With transition-state theory on RPBE//r2SCAN+rVV10, we obtain for the reaction Si2H6(g) → SiH3* + SiH3* (dissociative adsorption) at neighbouring atoms of two dimers in one row (bare Si and bare Si) on otherwise H-covered Si(001) with a (2×1) reconstruction (surface cell area 2.36 nm²) (remark: r2SCAN+rVV10 missed its lab check on barriers) a log10 of the gas-surface reaction rate in s⁻¹ per free site at a reactant gas pressure of 1 Torr and 400 °C of -2.7, a log10 of the gas-surface reaction rate in s⁻¹ per free site at a reactant gas pressure of 1 Torr and 600 °C of -1.5, a log10 of the gas-surface reaction rate in s⁻¹ per free site at a reactant gas pressure of 1 Torr and 800 °C of -0.8 and a log10 of the gas-surface reaction rate in s⁻¹ per free site at a reactant gas pressure of 1 Torr and 1000 °C of -0.3.

Calculations on the etch step (*Si)2GeCl2 + Cl2(g) → (*Si)GeCl3 + *SiCl (Cl2 breaking the Ge-Si back bond; once the site has reacted with 1 Cl2) on Cl-terminated Si0.5Ge0.5(100)-(2×1) surface with one Cl per dimer atom (four-coordinate germanium site, initial bond distances 2.14 and 2.24 Å to chlorine, 2.37 and 2.46 Å to silicon, 1.22 nm² cell) with transition-state theory on r2SCAN+rVV10 (remark: this method missed its lab check on barriers; a lower path may exist; includes the strain of a crowded layer; one random arrangement of the alloy) yield a log10 of the rate of passing over the activation barrier in s⁻¹ per available site, gas reactant at 1 Torr, 25 °C of -4.7, a log10 of the rate of passing over the activation barrier in s⁻¹ per available site, gas reactant at 1 Torr, 250 °C of -1.7, a log10 of the rate of passing over the activation barrier in s⁻¹ per available site, gas reactant at 1 Torr, 600 °C of 0.0, a base-10 logarithm of the forward rate constant in s⁻¹ at 25 °C, with the adsorbed state as the initial state of 1.8 and a base-10 logarithm of the forward rate constant in s⁻¹ at 250 °C, with the adsorbed state as the initial state of 5.9.

Calculations on the etch step (*O)3Si(CF3) + H2O(g) → (*O)3Si(OH) + CHF3(g) (H2O replacing CF3) on α-cristobalite SiO2(101) with 4.9 single silanols per nm² (1.63 nm² cell) with transition-state theory on rev-vdW-DF2//r2SCAN+rVV10 (remark: r2SCAN+rVV10 missed its lab check on barriers; a higher saddle may lie on the way) yield a log₁₀[r(1 Torr, 25 °C)/s⁻¹] for reaction from the gas phase (r per free site) of -14.9, a log₁₀[r(1 Torr, 250 °C)/s⁻¹] for reaction from the gas phase (r per free site) of -7.8, a log₁₀[r(1 Torr, 600 °C)/s⁻¹] for reaction from the gas phase (r per free site) of -3.9, a log10 of the forward rate constant (s⁻¹) at 25 °C, starting from the adsorbed reactant of -12.5, a log10 of the forward rate constant (s⁻¹) at 250 °C, starting from the adsorbed reactant of -2.2 and a log10 of the forward rate constant (s⁻¹) at 600 °C, starting from the adsorbed reactant of 3.3.

Calculations on the etch step (*Ge)GeF3 + HF(g) → *GeH + GeF4(g) (HF breaking the last Ge-Ge back bond; once the site has reacted with 2 HF) on Ge(111):H (1 H per top Ge) (1.25 nm² supercell) with transition-state theory on RPBE//r2SCAN+rVV10 (remark: r2SCAN+rVV10 missed its lab check on barriers; a barrierless path may exist; other bonds change too) yield a log₁₀[r(1 Torr, 25 °C)/s⁻¹] for reaction from the gas phase (r per free site) of -31.3, a log₁₀[r(1 Torr, 250 °C)/s⁻¹] for reaction from the gas phase (r per free site) of -16.7 and a log₁₀[r(1 Torr, 600 °C)/s⁻¹] for reaction from the gas phase (r per free site) of -8.8.